According to HSE06 ΔSCF on r2SCAN geometries, C on the N site paired with O at an interstitial site in β-Si3N4 (charge -1, on the N site with 3 Si at 1.73 to 1.74 Å, atom: C with 1 O at 1.49 Å and 3 Si at 1.84 Å, part of the defect) (remark: such values missed their lab check) has a C 1s BE shift referenced to the carbon-on-silicon defect with charge 0 of -6.07 eV.
At the HSE06 ΔSCF on r2SCAN+rVV10 geometries level, an Al atom (bonded to 3 Cl, and to O of the surface) of intact adsorbed AlCl3 on α-cristobalite SiO2(101) with 2.4 OSiMe3 and 2.4 OH per nm² (coverage 0.61 per nm²) (remark: its lab check passed, but had no case like this; one of several forms of this termination; its calibration, in a metal, may not carry over) shows an EB(Al 2p3/2) (adsorbate-free surface E_vac = 0, calibrated to one experimental line) of 80.28 eV.
According to scalar-relativistic MP2, an isolated Ti⁰–Cu⁰ atom pair (lowest electronic state found, relative to the separate atoms) (remark: not checked against measurements; less sure, as one determinant describes the pair poorly) has an interaction potential at an internuclear distance of 1.2 Å of 26.98 eV, an interaction potential at an internuclear distance of 1.3 Å of 16.26 eV, an interaction potential at an internuclear distance of 1.4 Å of 10.17 eV, an interaction potential at an internuclear distance of 1.5 Å of 6.557 eV, an interaction potential at an internuclear distance of 1.6 Å of 4.056 eV and an interaction potential at an internuclear distance of 2 Å of -0.390 eV.
At the DD-PBE0 on HSE06 geometries level, substitutional Al paired with Cr at an interstitial site in diamond cubic Si (Fd-3m) (charge +1, spin 2, about Cs symmetry, nucleus: Si with 4 Si at 2.33 to 2.41 Å and 1 Cr at 2.55 Å, 2.55 Å from the atom with the most spin) shows an integrated spin magnetization in the atom's Voronoi volume of 0.064 electrons.
According to scalar-relativistic r2SCAN, an isolated Si⁰–Ni⁰ atom pair (lowest electronic state found) has a HOMO energy at 0.2 Å of -5.11 eV, a HOMO energy at 0.25 Å of -3.81 eV, a HOMO energy at 0.3 Å of -3.53 eV, a HOMO energy at 0.35 Å of -3.39 eV, a HOMO energy at 0.4 Å of -4.25 eV and a HOMO energy at 0.45 Å of -5.28 eV.
According to RPBE on rescaled r2SCAN geometries, the O–O interstitial–interstitial complex in AlRu (Pm-3m) (CsCl type structure, 108-site supercell) (remark: not checked against measurements; the interaction reaches far, so further shells and periodic images may matter) has a maximum binding energy among the configurations examined (attraction positive) of -0.152 eV.
At the LAK on r2SCAN geometries level, a Zn atom (bonded to 3 O at 1.84 to 1.92 Å) in indium zinc oxide (amorphous, 1 In per 2 Zn) (defect-free, quenched sample 1) (remark: such values missed their lab check; a learned potential made the glass) shows a ⁶⁷Zn C_Q of 59.1 MHz.
At the ωB97M-V//ωB97X-D3(BJ) level, gaseous MoO2Cl2(NHMe2) (name: dichloro(dimethylamine)dioxomolybdenum) shows a Mo 4d character of the excess-electron orbital in the relaxed anion of 62 %, an O 2p character of the excess-electron orbital in the relaxed anion of 20 %, a Cl 3p character of the excess-electron orbital in the relaxed anion of 12 %, a fraction of the relaxed anion's excess-electron orbital outside the occupied free-atom shells of 5 % and an RMS orbital radius of the additional electron in the relaxed negative ion of 1.6 Å.
At the HSE06 (relaxed in HSE06) + transition-state theory with r2SCAN prefactors level, a-In-Ga-Zn-O (In:Ga:Zn = 1:4:1) containing an H_i defect (174-atom sample no. 1) (remark: a learned potential made the glass; the activation energy is too high, to judge by measurements) shows a log₁₀ D_eff (cm² s⁻¹) at 100 °C, accounting for trapping in charge state -1, with the Fermi level at the conduction-band minimum of -17.4, a log₁₀ D_eff (cm² s⁻¹) at 200 °C, accounting for trapping in charge state -1, with the Fermi level at the conduction-band minimum of -14.1, a log₁₀ D_eff (cm² s⁻¹) at 300 °C, accounting for trapping in charge state -1, with the Fermi level at the conduction-band minimum of -11.9 and a log₁₀ D_eff (cm² s⁻¹) at 400 °C, accounting for trapping in charge state -1, with the Fermi level at the conduction-band minimum of -10.5.
According to transition-state theory on optB88-vdW//r2SCAN+rVV10, MoO2Cl2 adsorbed on a full inhibitor layer of hexanethiol (bound by HexSH + OH* → C6H13S* + H2O; 4.5 per nm²), less one molecule per cell, on amorphous Al2O3 film surface with an areal OH density of 7.2/nm² (1.11 nm² cell, gas at 10 Pa) (remark: not checked against measurements; one patch of a glass that a learned potential made; the slab has a lower form; with estimated vibrations) has a common logarithm of the fraction of sites occupied by the intact molecule at equilibrium at 400 °C, disregarding reactions of -8.5.
According to harmonic transition-state theory on optB88-vdW//rev-vdW-DF2, the reaction Al(C2H5)2* + TiF4* → Al(C2H5)2F* + TiF3* on Al-terminated γ-TiAl(110) (remark: the same calculation in rev-vdW-DF2 missed its lab check on barriers; a reactant or product has no intact minimum) has a log₁₀(k_−1/s⁻¹), reverse step, per site with θ = 1 for each reacting adsorbate, T = 300 °C of 12.2.
At the transition-state theory on RPBE with r2SCAN+rVV10's prefactor level, an isolated Cu adatom on W(110) whose top layer contains Ir at a fraction of 1/4 (remark: not checked against measurements; the added element's arrangement is assumed) shows a per-path rate constant for hopping in the lowest-barrier direction at 25 °C of 2.1e+07 s⁻¹, a per-path rate constant for hopping in the lowest-barrier direction at 100 °C of 2e+08 s⁻¹, a per-path rate constant for hopping in the lowest-barrier direction at 250 °C of 2.7e+09 s⁻¹ and a per-path rate constant for hopping in the lowest-barrier direction at 400 °C of 1.2e+10 s⁻¹.
According to PBEsol on r2SCAN geometries, substitutional copper on an zirconium site in a-Ru50Zr50 (mean over sites) (remark: not checked against measurements; a learned potential made the glass; only 1 site gave a value) has an E_sub (vs. bulk Cu and bulk Zr) of 1.75 eV.
At the rev-vdW-DF2 level, CH3C(O)2CHC(CH2)O(ads) → CH3C(O)2CHC(CH)O(ads) + H(ads) on the Mo(110) surface shows a C–H distance in the transition state, breaking bond of 1.62 Å, a ν_imag of the transition state (magnitude, slab frozen) of 1077 cm^-1, a net atomic Bader charges summed over the adsorbate in the transition state of -2.59 e and a ZPE correction to Ea,fwd of -0.16 eV.
At the transition-state theory on rev-vdW-DF2//r2SCAN+rVV10 level, the reaction RuO4 → RuO2* + O* + O* (in which further bonds part too) on clean TiN(100) (1.16 nm² cell, gas at 10 Pa) (remark: this method missed its lab check on sticking probabilities; a higher saddle may lie on the way; a structure isn't fully relaxed; other bonds change too) shows a log10 of the rate constant of the reverse reaction in s⁻¹ at 250 °C of 4.5.
According to GGA-PBEsol, single missing O atom in a stack of amorphous HfO2 between two TaN(001) electrodes with 4.8 further O atoms per nm² (2.0 Å from the electrode's outer plane at interface 1, at a site bonded to 2 Hf + 1 Ta, 8.0×10¹³ per cm²) (remark: one site in one model; includes another atom's leaving its site; only metastable here; only its sign was checked against measurements) has a Δφbn (positive if EWF rises) of -0.02 eV.
According to r2SCAN+rVV10, a C atom (in C4F3; bonded to 2 C, and to Si and Ti of the surface) of reacted hexafluorobutadiene (split into C4F3 (on Si and Ti) and 3 × F (on Ti)) on pristine (001) facet of C54-type TiSi2 (coverage 0.64 per nm²) (remark: the thin slab distorts; the surface is metastable, as it has a lower form; other products may be lower) has a minimum C–C bond length of 1.39 Å, a d_max(C–C) of 1.43 Å, an adsorbate–substrate bond distance d(C–Si) of 1.88 Å, an adsorbate–substrate bond distance d(C–Ti) of 2.40 Å and a z coordinate relative to the highest non-hydrogen atom of the slab without adsorbate of 1.4 Å.
According to r2SCAN+rVV10//rev-vdW-DF2, Ni(iPr-amd) adsorbed on Ni-terminated δ-Ni2Si(100) (axes b < a < c) (iPr-amd: N,N'-diisopropylacetamidinate) (remark: the same calculation in rev-vdW-DF2 missed its lab check) has a ΔEf [Ni(s), CH4(g), NH3(g), H2(g) reference] of 5.69 eV.
According to a collision-limit estimate on ωB97M-V//PBE0-D3(BJ), the gas-phase reaction [InCl2(OMe)]2 → 2 InCl2(OMe) (remark: not checked against measurements) has a log10 of an upper bound on the high-pressure rate constant in s⁻¹ at 200 °C of -6.1, a log10 of an upper bound on the high-pressure rate constant in s⁻¹ at 300 °C of -1.4 and a log10 of an upper bound on the high-pressure rate constant in s⁻¹ at 400 °C of 1.8.
At the DD-r2SCAN level, As on the O site in monoclinic HfO2 (on the O site with 4 Hf neighbours at a mean 2.20 Å, net spin 0 μB at charge +3 and 1 μB at charge +2, in a metastable form at charge +2) (remark: it has rearranged away from the named sites; one charge is never the lowest (negative U); such values missed their lab check) shows a photon energy of vertical emission on electron capture at charge +3, if radiative of 0.78 eV and a vertical optical ionization energy, electron to the conduction band, initial charge state +2 of 4.43 eV.
According to RPBE on rescaled r2SCAN geometries, a free-standing 1.84 nm thick (111) film of CoSi2 (Fm-3m) (18 atomic layers, both faces Si-terminated and cut 0.77 Å above the next Co layer, with 8.2 F atoms/nm² adsorbed in an ordered layer on the top face, 300 K, current along [10-1]) (remark: not checked against measurements; partly reconstructed from the ideal cut) has a ballistic conductance per unit width at E − EF = -0.2 eV of 17.5 G₀/nm, a ballistic conductance per unit width at E − EF = -0.1 eV of 16.9 G₀/nm, a ballistic conductance per unit width at E − EF = +0.1 eV of 15.3 G₀/nm and a ballistic conductance per unit width at E − EF = +0.2 eV of 14.0 G₀/nm.
At the r²SCAN level, an O atom (neighbours Zn at 2.03 Å (which has 4 O), In at 2.12 Å (6 O), Zn at 2.16 Å (5 O), In at 2.20 Å (5 O); H at 2.27 Å; 2.27 Å from the defect) at interstitial H (charge 0; as H on metal; nearest metals Zn at 1.8 Å, Zn at 1.9 Å, In at 2.1 Å, Zn at 2.1 Å and In at 3.2 Å) in amorphous 5:1:6 indium-gallium-zinc oxide (remark: a learned potential made the glass; the structure isn't a minimum in HSE06; this form is never the stable one in HSE06) shows a s contribution to the local spin moment in the PAW sphere of 0.004 electrons and a p component of the local spin magnetization in the PAW sphere of 0.109 electrons.
At the HSE level, Ti on S's site in free-standing monolayer 2H-WS2 (remark: such sites, shapes and spins missed their lab check) shows a spin magnetic moment per supercell, charge state -1 of 1 μ_B, a nearest-neighbour Ti–W distance in charge state -1 of 2.67 Å and a Bader (QTAIM) charge of the Ti atom, q = -1 of 1.13 e.
According to LAK on r2SCAN geometries, an O atom (bonded to 1 In and 2 Ga; 2.79 Å from the defect) at interstitial H (charge -1; as H on metal; nearest metals Ga at 1.6 Å, Ga at 2.0 Å, Ga at 2.4 Å, In at 3.1 Å and Ga at 3.2 Å) in amorphous In-Ga oxide (In:Ga = 1:5) (remark: such values missed their lab check; a learned potential made the glass; usually not the lowest form at this charge; the sign means little, as η is near 1) has a ¹⁷O quadrupolar coupling constant C_Q of 4.74 MHz.
According to RPBE, the Σ13 (431)[-111] symmetric tilt grain boundary in CsCl-type RhAl (remark: not checked against measurements) has a W_sep (work of separation) of 2.33 J/m^2.
According to r²SCAN, N on O's site with added H near the interface of amorphous Al2O3 on bixbyite In2O3(001) (2.5 Å into the bixbyite In2O3 from interface 1) (remark: one site in one model; one charge is only metastable; the passivant doesn't stay bonded at the defect; its depth differs with its charge; the same calculation in HSE06 missed its lab check) has an EV-referenced ε(+2/+1) of bixbyite In2O3 of -0.35 eV.
According to HSE, P at an interstitial site in monoclinic As2Se3 (P21/c) (remark: a lower state may be missing; a charge may not be stable; this method missed its lab check) has a (1-/3-) charge transition level above the VBM of 1.79 eV and a (1-/3-) charge transition level below the CBM of 0.27 eV.
According to CCSD(T)//ωB97X-D3(BJ), the gas-phase dissociative ionization e⁻ + AlMe2(NH2) → AlMe(NH2) + CH3⁺ + 2 e⁻ (remark: not checked against measurements) has a thermodynamic threshold energy at 0 K of 13.38 eV.
At the RPBE level, the Al adatom on Al-terminated A15 Mo3Al(210) (ideal cut, lowest-energy termination) (remark: not checked against measurements; may include the magnetism of the slab's underside; this ideal face wouldn't be stable in equilibrium) shows an effective formation energy (stoichiometric bulk reference, 300 °C) of -0.96 eV.
At the harmonic transition-state theory on r2SCAN+rVV10//rev-vdW-DF2 level, the reaction SiICH2CHCH2* → CH2CHCH2* + SiI* on Si-terminated NiSi2(111) (remark: the same calculation in rev-vdW-DF2 missed its lab check on barriers; no saddle, as the path falls straight to the products) shows a base-10 logarithm of the forward reaction rate constant in s⁻¹ at 200 °C of 6.0, a base-10 logarithm of the forward reaction rate constant in s⁻¹ at 300 °C of 7.4, a base-10 logarithm of the forward reaction rate constant in s⁻¹ at 400 °C of 8.5 and a log₁₀(k_−1/s⁻¹), reverse step, per site with θ = 1 for each reacting adsorbate, T = 300 °C of 11.0.
At the r2SCAN + T-matrix level, interstitial As in BN (F-43m) (charge +3) (remark: not checked against measurements; the defect's scattering is probably a little low; a weak resonance can come from the cell's size) shows a resonance frequency for phonon scattering of 7.5 THz.
At the r2SCAN+rVV10 level, rutile-structured TiO2 with Ca-for-Ti and F-for-O substitutions (1 and 2, respectively, per 8-f.u. supercell) (lowest arrangement found, stress-free, space group P1, the ideal rutile cell's axes a ≤ b) (remark: not checked against measurements) shows a unit-cell dimension a of 4.645 Å, a b-axis length of 4.665 Å, a unit-cell edge length c of 3.027 Å, a volume per formula unit of 32.79 Å3 and a greatest deviation of any interaxial angle from 90° of 0.9 deg.